Computed values

The initial uptake of RuO4 after the inhibitor trichloro(propyl)silane (100 Pa; a layer with a one-molecule gap in each cell wherever it stays) on bare TiN(100) versus amorphous Si3N4 with 4.3 NH2 and 4.3 NH per nm² (precursor at 10 Pa) was studied in transition-state theory on rev-vdW-DF2//r2SCAN+rVV10 (no better than guessing on published processes) (remark: this method missed its lab check on sticking probabilities; first steps on ideal surfaces, not a film's selectivity; one patch of a glass that a learned potential made; the slab has a lower form; this approach missed its lab check on selectivity; uptake on Si3N4 is rough; uptake on TiN(100) may be too high), where its log₁₀(r(TiN(100))/r(Si₃N₄)), T = 150 °C equals 12.4 and its log₁₀(r(TiN(100))/r(Si₃N₄)), T = 250 °C equals 11.2.